Relaxed structures from a DFT study of Cr on Ga's site in Ga7AlAs8 (F-43m)

They can include metastable forms and reference structures, such as a clean host or a free molecule. Learned potentials proposed many of the starting structures, and made any amorphous part.

A periodic cell (Al4As32CrGa27, charge +3), relaxed in r2SCAN with forces of up to 0.12 eV/Å left:
64
Lattice="0 11.3396 0 -11.3396 0 0 0 0 11.3396" pbc="T T T"
Ga -8.482 2.857 0.033
Al -0.015 5.666 0.012
Ga -2.835 8.505 0.017
Al -5.675 11.325 0.011
Cr -0.036 11.303 0.027
As -1.349 1.367 1.347
As -9.972 9.99 1.347
As -7.083 1.411 1.414
As -4.244 4.243 1.418
As -9.928 4.257 1.413
As -7.098 7.096 1.418
As -1.426 7.081 1.422
As -4.261 9.913 1.422
Ga -8.497 0.036 2.844
Ga -11.303 2.843 2.844
Ga -5.672 2.849 2.828
Ga -8.491 5.668 2.829
Ga -2.845 5.682 2.841
Ga -5.659 8.495 2.841
Ga -0.019 8.506 2.83
Ga -2.835 11.32 2.829
As -4.245 1.429 4.241
As -1.422 4.243 4.239
As -7.084 4.256 4.243
As -9.911 7.094 4.241
As -7.096 9.918 4.239
As -9.944 1.395 4.266
As -4.269 7.071 4.265
As -1.427 9.914 4.254
Ga -8.498 2.843 5.64
Ga -2.833 2.85 5.668
Al -5.679 5.661 5.675
Ga -0.002 5.683 5.655
Ga -8.49 8.508 5.667
Ga -2.845 8.495 5.654
Ga -5.656 11.338 5.654
Al -0.015 11.324 5.67
As -7.102 1.428 7.096
As -1.418 1.411 7.078
As -9.912 4.237 7.097
As -4.248 4.257 7.08
As -7.084 7.092 7.08
As -1.422 7.097 7.092
As -9.929 9.921 7.077
As -4.244 9.918 7.093
Ga -2.848 0.036 8.494
Ga -5.645 2.844 8.493
Ga -0.037 2.857 8.478
Ga -8.497 5.695 8.493
Ga -2.832 5.668 8.486
Ga -11.303 8.492 8.495
Ga -5.672 8.508 8.487
Ga -8.482 11.302 8.477
As -4.271 1.397 9.939
As -7.101 4.239 9.908
As -1.418 4.258 9.925
As -9.942 7.069 9.94
As -4.246 7.093 9.907
As -7.083 9.922 9.924
As -1.355 9.985 9.966
As -10.066 1.275 10.061
Ga -2.847 2.841 11.3
Ga -5.657 5.683 11.338
Ga -8.498 8.493 11.3

A periodic cell (Al4As32CrGa27, charge +3, atomic moments summing to 3.3 μB), relaxed in r2SCAN with forces of up to 0.13 eV/Å left:
64
Lattice="0 11.3396 0 -11.3396 0 0 0 0 11.3396" pbc="T T T"
Ga -8.499 2.841 0.009
Cr -0.007 11.335 0.026
As -7.086 1.421 1.422
As -1.411 1.433 1.41
As -4.255 4.246 1.421
As -9.92 4.254 1.422
As -7.095 7.085 1.421
As -1.424 7.08 1.417
As -9.908 9.93 1.41
As -4.26 9.916 1.417
Ga -8.489 0.028 2.844
Ga -5.671 2.842 2.831
Ga -11.312 2.851 2.844
Ga -8.498 5.669 2.831
Ga -2.837 5.684 2.831
Ga -5.656 8.503 2.831
Ga -0.004 8.501 2.832
Ga -2.839 11.336 2.832
As -9.932 1.408 4.264
As -4.258 1.417 4.253
As -7.094 4.246 4.253
As -1.43 4.248 4.252
As -9.923 7.082 4.253
As -4.266 7.074 4.261
As -7.091 9.91 4.252
As -1.422 9.918 4.252
Ga -2.835 8.505 5.649
Ga -5.666 0 5.664
Ga -8.503 2.836 5.657
Ga -2.837 2.842 5.668
Al -5.678 5.662 5.669
Ga 0 5.674 5.665
Ga -8.498 8.503 5.668
Al -0.003 11.337 5.672
As -7.098 1.416 7.092
As -1.427 1.417 7.08
As -9.924 4.241 7.093
As -4.262 4.249 7.085
As -7.091 7.078 7.085
As -1.43 7.086 7.089
As -9.923 9.913 7.079
As -4.254 9.91 7.09
Ga -2.842 0.025 8.491
Ga -5.662 2.838 8.496
Ga -0.015 2.838 8.495
Ga -8.502 5.678 8.496
Ga -2.836 5.666 8.493
Ga -11.315 8.497 8.49
Ga -5.673 8.504 8.493
Ga -8.5 11.324 8.494
As -9.951 1.387 9.948
As -4.271 1.408 9.925
As -7.097 4.243 9.918
As -1.426 4.254 9.916
As -9.932 7.069 9.925
As -4.255 7.085 9.916
As -7.086 9.914 9.916
As -1.4 9.938 9.915
Ga -2.845 2.846 11.305
Ga -5.666 5.674 11.332
Al -0.002 5.661 11.338
Ga -8.494 8.495 11.306
Ga -2.834 8.506 11.338
Al -5.679 11.338 11.338

A periodic cell (Al4As32CrGa27, charge -1, atomic moments summing to 3.2 μB), relaxed in r2SCAN with forces of up to 0.11 eV/Å left:
64
Lattice="0 11.3396 0 -11.3396 0 0 0 0 11.3396" pbc="T T T"
Ga -2.803 2.803 0.01
Al -0.01 5.662 0.008
Ga -8.542 8.525 0
Al -5.679 11.329 0.008
As -7.096 1.422 1.413
As -4.247 4.244 1.411
As -9.919 4.251 1.417
As -7.093 7.094 1.407
As -1.426 7.093 1.411
As -9.948 9.938 1.442
As -4.237 9.921 1.408
As -1.382 1.419 1.475
Ga -8.516 0 2.837
Ga -2.834 0.021 2.838
Ga -5.672 2.831 2.83
Ga -8.507 5.674 2.829
Ga -2.836 5.674 2.83
Ga -11.332 8.5 2.839
Ga -5.666 8.511 2.822
Ga -0.006 2.854 2.858
As -7.09 4.252 4.246
As -4.269 7.08 4.247
As -9.928 1.419 4.27
As -4.264 1.418 4.262
As -1.423 4.268 4.266
As -9.924 7.079 4.259
As -7.082 9.924 4.251
As -1.427 9.916 4.253
Ga -5.672 0.004 5.669
Ga -8.5 2.835 5.67
Ga -2.837 2.834 5.671
Ga -11.337 5.667 5.669
Al -5.679 5.664 5.667
Ga -8.505 8.507 5.665
Ga -2.843 8.497 5.66
Al -0.009 11.33 5.673
As -7.074 1.421 7.082
As -1.418 1.416 7.088
As -9.915 4.262 7.079
As -4.26 4.25 7.083
As -7.09 7.085 7.081
As -1.428 7.066 7.067
As -9.922 9.92 7.083
As -4.264 9.915 7.08
Ga -8.51 0.029 8.493
Ga -11.311 2.836 8.495
Ga -5.658 2.828 8.511
Ga -8.505 5.676 8.507
Ga -2.839 5.66 8.502
Ga -5.681 8.503 8.505
Ga -0.019 8.487 8.475
Ga -2.825 11.313 8.502
As -9.904 1.434 9.905
As -4.247 1.395 9.932
As -1.413 4.245 9.918
As -7.077 4.259 9.916
As -9.942 7.08 9.92
As -4.269 7.071 9.915
As -7.1 9.927 9.918
As -1.405 9.881 9.892
Cr -0.011 0.007 11.328
Ga -8.507 2.84 11.304
Ga -5.671 5.666 11.331
Ga -2.831 8.503 11.294

A periodic cell (Al4As32CrGa27, charge -3), relaxed in r2SCAN with forces of up to 0.16 eV/Å left:
64
Lattice="0 11.3396 0 -11.3396 0 0 0 0 11.3396" pbc="T T T"
Al -0.004 5.653 0.003
Ga -8.569 8.532 0.048
Al -5.67 11.321 0.003
Ga -2.786 2.755 0.051
As -1.3 1.23 1.301
As -10.088 10.026 1.297
As -7.092 1.402 1.419
As -9.926 4.232 1.422
As -4.239 4.244 1.4
As -7.081 7.086 1.403
As -1.414 7.087 1.412
As -4.236 9.908 1.41
Ga -2.805 0.025 2.803
Ga -5.67 2.826 2.826
Ga -0.051 2.756 2.785
Ga -8.504 5.659 2.827
Ga -2.826 5.66 2.826
Ga -11.293 8.521 2.797
Ga -5.666 8.502 2.826
Ga -8.57 11.282 2.787
As -4.245 1.424 4.244
As -7.089 4.24 4.248
As -1.4 4.244 4.239
As -9.902 7.083 4.247
As -7.083 9.929 4.238
As -1.412 9.908 4.235
As -9.927 1.403 4.252
As -4.253 7.073 4.252
Ga -8.511 2.814 5.666
Ga -2.828 2.827 5.669
Ga -11.331 5.672 5.655
Al -5.67 5.655 5.668
Ga -8.499 8.501 5.67
Ga -2.827 8.502 5.665
Ga -5.656 11.337 5.656
Al -0.004 11.321 5.669
As -7.072 1.407 7.073
As -1.421 1.402 7.091
As -4.25 4.241 7.088
As -9.918 4.256 7.069
As -7.086 7.076 7.086
As -1.402 7.087 7.08
As -9.928 9.903 7.093
As -4.239 9.929 7.083
Ga -11.333 2.834 8.492
Ga -5.666 2.815 8.511
Ga -8.51 5.66 8.51
Ga -2.827 5.658 8.502
Ga -5.67 8.501 8.499
Ga -8.496 11.331 8.495
Ga -0.049 8.534 8.569
Ga -2.787 11.282 8.57
As -4.253 1.402 9.928
As -9.868 1.459 9.866
As -1.423 4.232 9.926
As -7.069 4.256 9.918
As -9.925 7.07 9.924
As -4.246 7.082 9.901
As -7.094 9.902 9.927
As -1.295 10.029 10.088
Cr -11.223 0.102 11.225
Ga -8.494 2.834 11.332
Ga -5.656 5.672 11.331
Ga -2.796 8.524 11.29

A periodic cell (Al4As32CrGa27, charge -3, atomic moments summing to 3.2 μB), relaxed in r2SCAN:
64
Lattice="0 11.3396 0 -11.3396 0 0 0 0 11.3396" pbc="T T T"
Cr -0.001 -0.001 0.005
Ga -2.836 2.825 0.04
Al -0.007 5.663 0.001
Ga -8.514 8.504 0.04
Al -5.677 11.334 0.001
As -7.098 1.414 1.412
As -1.427 1.435 1.425
As -9.926 4.241 1.411
As -4.263 4.27 1.414
As -7.069 7.077 1.414
As -1.414 7.101 1.407
As -9.905 9.912 1.425
As -4.239 9.927 1.407
Ga -2.831 0.042 2.825
Ga -5.679 2.831 2.829
Ga -0.045 2.827 2.833
Ga -8.509 5.66 2.829
Ga -2.835 5.679 2.83
Ga -11.298 8.508 2.825
Ga -5.661 8.505 2.83
Ga -8.513 11.295 2.833
As -9.93 1.409 4.24
As -1.412 9.928 4.233
As -4.265 1.427 4.261
As -7.091 4.25 4.254
As -1.419 4.271 4.259
As -9.913 7.074 4.261
As -4.258 7.082 4.254
As -7.068 9.921 4.259
Ga -5.67 0.005 5.667
Ga -8.518 2.821 5.667
Ga -2.833 2.831 5.675
Ga -11.335 5.669 5.667
Al -5.679 5.661 5.673
Ga -8.509 8.507 5.675
Ga -2.834 8.506 5.656
Al -0.007 11.333 5.671
As -7.075 1.421 7.071
As -1.416 1.412 7.094
As -4.258 4.25 7.084
As -9.919 4.265 7.071
As -7.09 7.082 7.085
As -1.419 7.077 7.065
As -9.927 9.924 7.094
As -4.263 9.921 7.065
Ga -8.514 0.041 8.508
Ga -11.298 2.825 8.508
Ga -5.67 2.822 8.514
Ga -8.518 5.67 8.514
Ga -2.834 5.66 8.504
Ga -5.68 8.506 8.504
Ga -0.046 8.504 8.51
Ga -2.835 11.294 8.511
As -9.918 1.421 9.913
As -4.245 1.409 9.925
As -1.416 4.241 9.921
As -7.075 4.265 9.915
As -9.93 7.095 9.925
As -4.265 7.074 9.908
As -7.099 9.924 9.921
As -1.423 9.916 9.905
Ga -8.514 2.826 11.292
Ga -5.671 5.669 11.331
Ga -2.829 8.512 11.29

A periodic cell (Al4As32CrGa27, charge -2, atomic moments summing to 3.8 μB), relaxed in r2SCAN:
64
Lattice="0 11.3396 0 -11.3396 0 0 0 0 11.3396" pbc="T T T"
Cr 0.001 0 0.015
Ga -2.836 2.83 0.035
Al -0.011 5.662 0.003
Ga -8.509 8.504 0.034
Al -5.678 11.33 0.004
As -7.098 1.416 1.414
As -1.426 1.443 1.424
As -9.924 4.242 1.414
As -4.266 4.27 1.418
As -7.071 7.074 1.418
As -1.416 7.106 1.408
As -9.897 9.913 1.425
As -4.233 9.925 1.409
Ga -2.826 0.052 2.819
Ga -5.675 2.832 2.828
Ga -0.038 2.832 2.833
Ga -8.507 5.664 2.829
Ga -2.83 5.684 2.826
Ga -11.289 8.513 2.819
Ga -5.656 8.51 2.826
Ga -8.507 11.301 2.832
As -9.934 1.405 4.247
As -1.415 9.926 4.226
As -4.269 1.422 4.265
As -7.092 4.246 4.253
As -1.422 4.27 4.262
As -9.918 7.071 4.264
As -4.26 7.08 4.254
As -7.07 9.917 4.262
Ga -2.83 8.51 5.649
Ga -5.672 0.004 5.668
Ga -8.515 2.825 5.663
Ga -2.833 2.833 5.671
Ga -11.335 5.668 5.668
Al -5.678 5.662 5.672
Ga -8.507 8.506 5.671
Al -0.011 11.33 5.672
As -7.081 1.415 7.076
As -1.422 1.413 7.095
As -4.259 4.247 7.087
As -9.925 4.258 7.077
As -7.091 7.082 7.088
As -1.422 7.076 7.065
As -9.926 9.919 7.093
As -4.265 9.918 7.065
Ga -8.517 0.04 8.51
Ga -11.3 2.822 8.51
Ga -5.669 2.825 8.51
Ga -8.515 5.672 8.51
Ga -2.833 5.665 8.501
Ga -5.674 8.507 8.502
Ga -0.042 8.505 8.507
Ga -2.835 11.297 8.508
As -9.923 1.416 9.918
As -4.251 1.406 9.929
As -1.421 4.24 9.918
As -7.08 4.26 9.92
As -9.934 7.089 9.929
As -4.268 7.071 9.914
As -7.099 9.919 9.918
As -1.417 9.922 9.902
Ga -8.516 2.824 11.292
Ga -5.672 5.668 11.332
Ga -2.823 8.518 11.28

A periodic cell (Al4As32CrGa27, atomic moments summing to 2.6 μB), relaxed in r2SCAN:
64
Lattice="0 11.3396 0 -11.3396 0 0 0 0 11.3396" pbc="T T T"
Al -0.008 5.659 0.002
Ga -2.851 8.489 0.002
Al -5.681 11.332 0.001
As -7.092 1.42 1.409
As -1.428 1.375 1.426
As -9.919 4.247 1.409
As -4.248 4.249 1.42
As -7.091 7.092 1.42
As -1.42 7.078 1.414
As -9.966 9.914 1.425
As -4.261 9.921 1.414
Ga -8.514 0.011 2.828
Ga -11.329 2.825 2.828
Ga -5.675 2.835 2.83
Ga -8.506 5.665 2.83
Ga -2.838 5.677 2.835
Ga -5.663 8.502 2.835
Ga -0.007 8.486 2.848
Ga -2.853 11.332 2.849
As -1.424 4.247 4.245
As -7.087 4.253 4.248
As -7.092 9.917 4.245
As -9.93 1.409 4.264
As -4.261 1.421 4.255
As -9.918 7.079 4.256
As -4.265 7.075 4.261
As -1.42 9.919 4.257
Ga -5.668 0.004 5.662
Ga -8.502 2.838 5.662
Ga -2.835 2.833 5.67
Ga -11.337 5.671 5.661
Al -5.678 5.662 5.676
Ga -8.506 8.505 5.669
Ga -2.839 8.501 5.66
Al -0.009 11.331 5.678
As -7.074 1.421 7.069
As -1.414 1.422 7.09
As -9.919 4.266 7.069
As -4.251 4.252 7.084
As -7.088 7.089 7.084
As -1.422 7.089 7.085
As -9.917 9.926 7.089
As -4.25 9.917 7.085
Ga -8.49 0.02 8.488
Ga -2.83 0.009 8.508
Ga -5.667 2.837 8.497
Ga -11.32 2.85 8.489
Ga -8.502 5.672 8.498
Ga -2.836 5.668 8.502
Ga -11.331 8.509 8.508
Ga -5.671 8.503 8.502
As -9.907 1.433 9.899
As -4.265 1.41 9.924
As -1.417 4.248 9.914
As -7.074 4.264 9.914
As -9.929 7.075 9.924
As -4.262 7.078 9.919
As -7.092 9.922 9.914
As -1.426 9.913 9.958
Cr -11.332 0.011 11.326
Ga -8.493 2.847 11.314
Ga -2.831 2.825 11.327
Ga -5.669 5.671 11.336
Ga -8.516 8.509 11.328

A periodic cell (Al4As32CrGa27, charge +3), relaxed in r2SCAN:
64
Lattice="0 11.3396 0 -11.3396 0 0 0 0 11.3396" pbc="T T T"
Al -0.029 5.668 0
As -7.077 1.426 1.423
As -4.255 4.242 1.427
As -7.097 7.081 1.404
As -1.409 7.1 1.42
As -9.932 9.912 1.427
As -4.237 9.933 1.399
As -1.352 1.489 1.469
As -10.04 4.117 1.552
Ga -5.662 2.833 2.837
Ga -2.841 5.693 2.799
Ga -5.643 8.522 2.832
Ga -0.006 8.511 2.837
Ga -8.491 11.333 2.798
Ga -2.833 0.002 2.852
Cr -0.02 2.806 2.859
Ga -8.477 5.699 2.868
As -9.973 1.484 4.182
As -7.078 4.245 4.242
As -1.348 4.199 4.174
As -4.264 1.409 4.258
As -9.933 7.096 4.25
As -4.249 7.075 4.259
As -7.094 9.927 4.251
As -1.42 9.917 4.253
Al -0.014 0 5.667
Ga -2.831 2.817 5.664
Ga -8.49 2.869 5.674
Ga -11.309 5.68 5.678
Al -5.674 5.677 5.669
Ga -8.489 8.506 5.669
Ga -2.838 8.512 5.668
Ga -5.663 11.33 5.677
As -7.094 1.417 7.08
As -1.419 1.414 7.089
As -9.932 4.24 7.095
As -4.234 4.269 7.073
As -7.079 7.096 7.081
As -1.418 7.083 7.078
As -9.907 9.93 7.078
As -4.253 9.916 7.09
Ga -8.489 0 8.502
Ga -2.838 0.001 8.494
Ga -5.642 2.837 8.487
Ga -0.007 2.831 8.497
Ga -8.497 5.694 8.486
Ga -2.827 5.684 8.504
Ga -11.329 8.517 8.493
Ga -5.668 8.507 8.5
As -9.933 1.418 9.911
As -4.247 1.409 9.932
As -1.409 4.247 9.909
As -7.097 4.264 9.926
As -9.928 7.065 9.941
As -4.248 7.095 9.914
As -7.079 9.925 9.912
As -1.419 9.93 9.925
Al -5.674 0 11.33
Ga -8.476 2.8 11.307
Ga -2.841 2.868 11.316
Ga -5.647 5.684 11.325
Ga -8.497 8.521 11.314
Ga -2.827 8.505 11.325
Ga -11.309 11.331 11.329

A periodic cell (Al4As32CrGa27, charge +3, atomic moments summing to 3.3 μB), relaxed in r2SCAN with forces of up to 0.18 eV/Å left:
64
Lattice="0 11.3396 0 -11.3396 0 0 0 0 11.3396" pbc="T T T"
Al -0.007 5.66 0.008
As -7.08 1.42 1.41
As -1.415 1.417 1.395
As -4.257 4.255 1.415
As -7.093 7.084 1.414
As -1.417 7.093 1.414
As -9.921 9.914 1.415
As -4.253 9.923 1.407
As -9.968 4.201 1.467
Ga -5.67 2.848 2.825
Ga -8.5 5.673 2.834
Ga -2.836 5.692 2.812
Ga -11.333 8.509 2.826
Ga -5.656 8.513 2.828
Ga -8.481 11.337 2.803
Ga -2.837 11.334 2.833
Cr -0.011 2.765 2.867
As -4.255 1.421 4.249
As -1.394 4.254 4.23
As -9.895 1.41 4.259
As -7.082 4.261 4.252
As -9.916 7.093 4.253
As -4.255 7.082 4.26
As -7.088 9.922 4.256
As -1.414 9.921 4.251
Ga -5.652 0.005 5.662
Ga -2.831 2.842 5.668
Ga -8.48 2.863 5.675
Ga -11.317 5.69 5.671
Al -5.669 5.677 5.672
Ga -8.494 8.511 5.67
Ga -2.832 8.52 5.656
Al -11.338 11.333 5.677
As -7.084 1.409 7.088
As -1.415 1.422 7.085
As -9.921 4.256 7.091
As -4.252 4.258 7.087
As -7.09 7.087 7.091
As -1.425 7.091 7.086
As -9.916 9.917 7.093
As -4.252 9.92 7.09
Ga -8.494 0 8.499
Ga -2.828 0.014 8.489
Ga -11.333 2.846 8.497
Ga -5.657 2.84 8.5
Ga -8.501 5.685 8.502
Ga -2.83 5.678 8.498
Ga -11.33 8.51 8.503
Ga -5.669 8.509 8.495
As -9.918 1.418 9.913
As -4.256 1.406 9.925
As -7.094 4.255 9.928
As -1.419 4.257 9.912
As -9.93 7.074 9.936
As -4.256 7.091 9.918
As -7.087 9.915 9.917
As -1.427 9.924 9.921
Ga -8.501 2.834 11.337
Ga -2.842 2.86 11.311
Ga -5.661 5.681 11.329
Ga -8.499 8.509 11.323
Ga -2.829 8.509 11.334
Ga -11.312 11.334 11.316
Al -5.673 11.338 11.331

A periodic cell (Al4As32CrGa27, charge +1, atomic moments summing to 2 μB), relaxed in r2SCAN with forces of up to 0.14 eV/Å left:
64
Lattice="0 11.3396 0 -11.3396 0 0 0 0 11.3396" pbc="T T T"
Al -0.013 5.658 0.013
As -7.075 1.425 1.41
As -1.405 1.428 1.398
As -4.258 4.259 1.414
As -7.093 7.082 1.409
As -1.412 7.098 1.412
As -9.92 9.914 1.411
As -4.252 9.929 1.407
As -9.974 4.194 1.473
Ga -5.665 2.839 2.834
Ga -8.507 5.673 2.843
Ga -2.839 5.69 2.808
Ga -5.667 8.504 2.821
Ga -0.003 8.512 2.834
Ga -8.48 11.328 2.797
Ga -2.839 11.333 2.838
Cr -0.002 2.753 2.87
As -4.249 1.421 4.248
As -1.381 4.243 4.216
As -7.078 4.263 4.245
As -9.92 7.099 4.249
As -1.414 9.927 4.25
As -9.893 1.409 4.259
As -4.255 7.087 4.259
As -7.079 9.925 4.257
Ga -5.659 0.003 5.668
Ga -2.835 2.834 5.669
Ga -8.481 2.872 5.682
Ga -11.314 5.686 5.671
Al -5.671 5.674 5.673
Ga -8.498 8.511 5.67
Ga -2.834 8.512 5.661
Al -0.008 11.328 5.682
As -7.081 1.413 7.085
As -1.415 1.422 7.081
As -9.921 4.262 7.093
As -4.248 4.261 7.081
As -7.084 7.093 7.084
As -1.421 7.093 7.082
As -9.914 9.922 7.088
As -4.25 9.922 7.084
Ga -8.498 -0.001 8.502
Ga -2.836 0.009 8.493
Ga -5.667 2.848 8.506
Ga -0.003 2.837 8.495
Ga -8.498 5.685 8.505
Ga -2.834 5.677 8.5
Ga -11.324 8.502 8.509
Ga -5.668 8.51 8.498
As -9.92 1.423 9.91
As -4.256 1.409 9.921
As -7.093 4.261 9.927
As -1.411 4.26 9.91
As -9.926 7.072 9.937
As -4.25 7.096 9.916
As -7.084 9.922 9.916
As -1.425 9.927 9.913
Ga -8.504 2.825 11.337
Ga -2.846 2.867 11.313
Ga -5.668 5.681 11.329
Ga -8.499 8.502 11.325
Ga -2.833 8.511 11.335
Ga -11.309 11.329 11.317
Al -5.673 11.337 11.334

A periodic cell (Al4As32CrGa27, charge -1, atomic moments summing to 3.2 μB), relaxed in r2SCAN:
64
Lattice="0 11.3396 0 -11.3396 0 0 0 0 11.3396" pbc="T T T"
Ga -2.802 2.808 0.002
Al -11.309 5.67 -0.001
Ga -5.656 5.662 0.006
Al -5.68 11.336 0.006
As -7.094 1.423 1.412
As -1.381 1.362 1.397
As -4.224 4.244 1.423
As -9.903 4.273 1.395
As -7.071 7.093 1.412
As -1.408 7.085 1.412
As -9.919 9.917 1.406
As -4.263 9.91 1.407
Ga -8.525 0.015 2.839
Ga -5.666 2.835 2.833
Cr -0.013 2.846 2.826
Ga -8.508 5.676 2.798
Ga -11.337 8.507 2.835
Ga -5.662 8.502 2.827
Ga -2.827 11.335 2.795
Ga -2.807 5.67 2.861
As -4.229 1.423 4.246
As -7.095 4.257 4.243
As -7.081 9.926 4.243
As -1.422 9.925 4.249
As -9.96 1.398 4.262
As -1.389 4.276 4.303
As -9.914 7.089 4.252
As -4.261 7.082 4.261
Ga -8.53 2.829 5.646
Ga -5.665 0.014 5.655
Ga -2.828 2.875 5.673
Al -5.681 5.661 5.671
Ga -0.012 5.701 5.689
Ga -8.5 8.512 5.664
Ga -2.836 8.508 5.665
Al -11.337 11.326 5.68
As -7.084 1.427 7.079
As -1.421 1.42 7.081
As -9.922 4.262 7.087
As -4.264 4.261 7.099
As -7.086 7.09 7.083
As -1.421 7.108 7.103
As -9.919 9.915 7.093
As -4.257 9.931 7.078
Ga -8.5 0.005 8.495
Ga -2.834 0.005 8.499
Ga -11.337 2.833 8.501
Ga -5.663 2.841 8.505
Ga -8.498 5.673 8.505
Ga -2.832 5.671 8.508
Ga -11.329 8.503 8.505
Ga -5.668 8.509 8.498
As -9.914 1.417 9.919
As -4.258 1.408 9.927
As -7.071 4.255 9.915
As -1.407 4.257 9.923
As -9.92 7.089 9.917
As -4.256 7.086 9.922
As -7.085 9.925 9.916
As -1.421 9.905 9.9
Ga -8.507 2.869 11.333
Ga -8.498 8.501 11.333
Ga -2.832 8.5 11.337
Ga -0.008 11.316 11.307

A periodic cell (Al4As32CrGa27, charge -3), relaxed in r2SCAN with forces of up to 0.16 eV/Å left:
64
Lattice="0 11.3396 0 -11.3396 0 0 0 0 11.3396" pbc="T T T"
Ga -5.672 5.658 0.012
Ga -8.517 8.498 0.007
Ga -2.829 8.498 0.001
Al -5.68 11.334 0.006
Ga -0.061 0.044 0.067
Ga -2.791 2.769 0.064
As -7.094 1.405 1.425
As -9.864 4.314 1.353
As -4.238 4.255 1.413
As -7.074 7.099 1.418
As -1.424 7.074 1.424
As -9.917 9.932 1.414
As -4.246 9.922 1.4
As -1.291 1.544 1.593
Cr -11.201 2.94 2.729
Ga -2.802 0.036 2.783
Ga -5.664 2.837 2.831
Ga -8.494 5.673 2.834
Ga -11.335 8.505 2.831
Ga -5.657 8.512 2.834
Ga -8.573 0.047 2.898
Ga -2.789 5.606 2.897
As -1.291 4.077 4.124
As -10.12 1.493 4.174
As -7.083 9.93 4.238
As -1.424 9.927 4.249
As -4.238 1.417 4.251
As -7.095 4.242 4.263
As -9.928 7.074 4.26
As -4.258 7.077 4.25
Ga -8.574 2.77 5.621
Ga -2.803 2.885 5.631
Ga -0.058 5.601 5.624
Al -11.338 0.007 5.66
Ga -5.672 0.008 5.66
Al -5.681 5.66 5.672
Ga -8.506 8.502 5.661
Ga -2.835 8.494 5.661
As -7.084 1.431 7.077
As -1.425 1.419 7.079
As -9.916 4.254 7.077
As -4.247 4.268 7.085
As -7.092 7.083 7.09
As -1.405 7.086 7.078
As -9.917 9.928 7.079
As -4.248 9.927 7.081
Ga -8.507 0.008 8.505
Ga -2.834 0.007 8.512
Ga -11.336 2.836 8.502
Ga -5.657 2.836 8.496
Ga -8.518 5.661 8.511
Ga -2.828 5.666 8.51
Ga -5.665 8.507 8.5
Ga 0.001 8.511 8.496
As -9.93 1.407 9.934
As -4.258 1.417 9.93
As -1.425 4.243 9.935
As -7.075 4.251 9.91
As -9.934 7.091 9.917
As -4.253 7.08 9.926
As -7.093 9.918 9.924
As -1.406 9.929 9.921
Ga -8.496 2.833 11.335
Al -0.004 5.669 11.337

A periodic cell (Al4As32CrGa27, charge -3, atomic moments summing to 3.2 μB), relaxed in r2SCAN:
64
Lattice="0 11.3396 0 -11.3396 0 0 0 0 11.3396" pbc="T T T"
Ga -0.038 0.004 0
Ga -2.834 2.785 0.001
Ga -8.506 2.878 0.006
Al -11.309 5.649 0.02
Ga -5.663 5.663 0.006
Ga -8.516 8.502 0.006
Al -5.681 11.335 0.002
As -7.09 1.418 1.411
As -1.419 1.411 1.394
As -9.905 4.263 1.406
As -4.23 4.255 1.413
As -7.069 7.101 1.409
As -1.413 7.077 1.418
As -9.915 9.944 1.412
As -4.262 9.907 1.402
Ga -2.824 0.008 2.78
Ga -5.667 2.833 2.835
Cr -0.001 2.834 2.833
Ga -8.505 5.663 2.789
Ga -11.336 8.505 2.834
Ga -5.665 8.503 2.826
Ga -8.508 0.007 2.877
Ga -2.835 5.668 2.883
As -4.223 1.425 4.242
As -7.091 4.257 4.25
As -9.913 7.081 4.245
As -7.063 9.915 4.247
As -1.411 9.941 4.242
As -9.906 1.397 4.27
As -1.419 4.274 4.255
As -4.272 7.1 4.262
Al -11.307 0.01 5.657
Ga -5.657 0.008 5.66
Ga -8.508 2.791 5.66
Ga -2.823 2.888 5.658
Al -5.681 5.664 5.672
Ga -0.038 5.668 5.663
Ga -8.504 8.502 5.663
Ga -2.831 8.514 5.662
As -7.063 1.421 7.093
As -1.411 1.426 7.065
As -9.915 4.256 7.064
As -4.261 4.266 7.1
As -7.088 7.086 7.085
As -1.413 7.109 7.092
As -9.922 9.917 7.09
As -4.246 9.93 7.078
Ga -8.505 0.005 8.505
Ga -2.831 0.006 8.494
Ga -11.336 2.835 8.502
Ga -5.665 2.842 8.504
Ga -8.516 5.662 8.506
Ga -2.824 5.669 8.511
Ga -11.328 8.502 8.505
Ga -5.671 8.503 8.504
As -9.913 1.424 9.927
As -4.272 1.406 9.907
As -1.413 4.25 9.932
As -7.07 4.259 9.907
As -9.931 7.085 9.922
As -4.245 7.09 9.918
As -7.089 9.922 9.92
As -1.413 9.915 9.899
Ga -2.825 8.497 11.338

A periodic cell (Al4As32CrGa27, charge -2, atomic moments summing to 3.7 μB), relaxed in r2SCAN:
64
Lattice="0 11.3396 0 -11.3396 0 0 0 0 11.3396" pbc="T T T"
Ga -8.508 2.879 0.009
Al -11.309 5.646 0.023
Ga -5.667 5.663 0.005
Ga -8.512 8.502 0
Al -5.678 11.335 0.001
As -7.09 1.416 1.412
As -1.416 1.412 1.392
As -9.909 4.258 1.409
As -4.234 4.253 1.416
As -7.074 7.099 1.416
As -1.418 7.077 1.418
As -9.92 9.936 1.415
As -4.264 9.908 1.405
Ga -2.821 0.013 2.773
Cr -11.332 2.821 2.838
Ga -5.666 2.837 2.832
Ga -8.508 5.659 2.788
Ga -11.337 8.507 2.831
Ga -5.664 8.507 2.828
Ga -8.503 0.009 2.873
Ga -2.831 5.672 2.882
As -4.226 1.425 4.244
As -1.412 4.273 4.25
As -9.918 7.077 4.25
As -1.413 9.943 4.24
As -9.896 1.393 4.274
As -7.091 4.256 4.252
As -4.272 7.102 4.263
As -7.065 9.914 4.252
Al -11.303 0.01 5.657
Ga -5.654 0.011 5.657
Ga -8.503 2.795 5.659
Ga -2.82 2.897 5.653
Al -5.677 5.666 5.672
Ga -0.04 5.67 5.664
Ga -8.504 8.506 5.662
Ga -2.826 8.517 5.655
As -7.065 1.417 7.094
As -1.413 1.428 7.063
As -9.92 4.253 7.071
As -4.263 4.263 7.1
As -7.09 7.087 7.089
As -1.416 7.11 7.096
As -9.92 9.917 7.091
As -4.246 9.928 7.079
Ga -8.504 0.007 8.502
Ga -2.826 0.013 8.49
Ga -11.337 2.837 8.5
Ga -5.663 2.841 8.502
Ga -8.512 5.668 8.506
Ga -2.825 5.67 8.505
Ga -11.325 8.505 8.504
Ga -5.665 8.508 8.5
As -9.919 1.419 9.931
As -4.272 1.405 9.906
As -1.418 4.25 9.933
As -7.074 4.253 9.91
As -9.936 7.082 9.926
As -4.252 7.083 9.924
As -7.091 9.919 9.92
As -1.417 9.912 9.898
Ga -0.039 0.003 11.336
Ga -2.833 2.786 11.336
Ga -2.827 8.503 11.337
